First-principles data

Formula & Space group & System & Theory & Remark & Substitutional energy [eV] \\
\hline
O8 P2 W1 & C2/m & point defect Si$_\text{P}$ (site 2 of 2), site fraction 1/8 & HSE & doubtful: it includes the strain energy of another functional's geometry & 0.55 \\
P2 Sc1 Zr1 & P4/mmm & point defect As$_\text{P}$ (next to 2 Sc and 4 Zr), site fraction 1/16 & HSE & doubtful: it includes the strain energy of another functional's geometry & 0.40 \\
Ir3In7 & Im-3m & Ru substituting for Ir, 1 in 12 & BEEF-vdW & doubtful: the k-mesh, or the interpolation on it, may be too coarse & 0.73 \\
berndtite (SnS$_{2}$) & P$\bar{3}$m1 & point defect As$_\text{S}$, site fraction 1/18 & HSE06+D3(BJ) & doubtful: it includes the strain energy of another functional's geometry & 2.53 \\